First-principles data

1. orthorhombic TaPtTe5 (Cmcm): r²SCAN+rVV10 ε1 at 633 nm 4.4, imaginary relative permittivity (2nk) at 633 nm 12
2. orthorhombic SrAgAsO4 (Cmcm): DFT-r2SCAN elastic stiffness C44 14.9 GPa, elastic stiffness C55 37.9 GPa, elastic stiffness C66 11.6 GPa
3. GaV4S8 (F-43m): DFT-r2SCAN unscreened free-carrier plasma energy ħω_p 1.00 eV, lowest plasmon energy 21.64 eV, solar absorptance αs (opaque) 65 %, luminous transmittance of a 10 nm thick film 44 %, avg. Im ε_inter for λ from 800 to 2500 nm 4.3
4. trigonal K2LiIrCl6 (P-3m1): r²SCAN+rVV10 shifted to the HSE06 gap zero-frequency electronic refractive index 1.80, high-frequency dielectric constant 3.25, refractive index at 589 nm 1.84, birefringence in the long-wavelength limit 0.006, birefringence at a wavelength of 589 nm 0.006, Abbe number (νd) 32